Simulation summary

Crystal, Symmetry, Case, Theory, Result
LiGaSiO₄, "C2/m, No. 12", at 12 GPa, PBEsol, "frequency of the lowest Γ-point optical mode (negative values denote imaginary frequencies) 118.3 1/cm; mean high-frequency relative permittivity 3.410; n_avg (long-wavelength limit, mean over directions) 1.847"
MoSi₃C₄, "Cm, No. 8", -, MACE-MPA-0 (machine-learned potential), frequency of the lowest Γ-point optical mode (negative values denote imaginary frequencies) 107.8 1/cm
chalcopyrite silver aluminum diselenide, -, -, PBE, frequency of the lowest Γ-point optical mode (negative values denote imaginary frequencies) 28.00 1/cm
CuPt-ordered Ga₀.₅Al₀.₅As, -, -2.25% uniaxial strain along [0001], GFN1-xTB (tight binding), frequency of the lowest Γ-point optical mode (negative values denote imaginary frequencies) 40.03 1/cm